Simulation summary

- Sc3O [P6322], (11-20) surface, 8.4 Å film: HSE06 vacuum work function 2.9 eV
- LiTaRuSi [No. 216], (110)-oriented surface, thickness t = 19.1 Å: PBEsol vacuum work function 3.7 eV
- GeSeTe [No. 156], sheet, 4L: r²SCAN+rVV10 (remark: doubtful) vacuum work function 5.3 eV
- Y5PdIn4 [No. 123], (110)-oriented surface, thickness t = 9.9 Å: PBEsol vacuum work function 3.5 eV
- Co3PdNi2 [No. 187], (11-20)-oriented surface, thickness t = 5.1 Å: r2SCAN vacuum work function 4.5 eV
- Np2Rh2In [No. 127], (100)-oriented surface, thickness t = 3.7 Å: HISS vacuum work function 3.0 eV
- LaPdCuGa [No. 160], (11-20)-oriented surface, thickness t = 8.7 Å: WC vacuum work function 3.8 eV
- RhCo3Ni2 [No. 156], (11-20)-oriented surface, thickness t = 6.3 Å: PBEsol vacuum work function 4.6 eV
- TiNi4 [I4/m], (110) surface, 11.9 Å film: r²SCAN+rVV10 vacuum work function 4.5 eV
- ZrTa2WC4 [No. 160], (11-20)-oriented surface, thickness t = 7.9 Å: HSE03 vacuum work function 3.7 eV
- Hf5VRu4 [No. 123], (101)-oriented surface, thickness t = 12.6 Å: N12 (remark: not the ground state; doubtful) vacuum work function 3.4 eV
- ZrAuIn [No. 216], (110)-oriented surface, thickness t = 6.8 Å: HSE06 (remark: doubtful: the k-mesh, or the interpolation on it, may be too coarse) vacuum work function 4.3 eV